Simulation summary

According to r²SCAN+U, Rb2CoTe3O12 [C2/m] has a modulus of elasticity in shear of 29 GPa and an elastic modulus (E) of 74 GPa.
According to r²SCAN, CsHf12B16Bi7 [P3m1, No. 156] (remark: the magnetic order is undecided) has a total magnetic moment per atom of 0.03 μB/atom.